First-principles data

According to LDA, Ca$_{2}$PbBr$_{6}$ [No. 12] has a calculated bandgap of 3.34 eV.
At the r²SCAN level, Ti$_{5}$Ru$_{7}$ [No. 164] shows a calculated bandgap of 0.00 eV.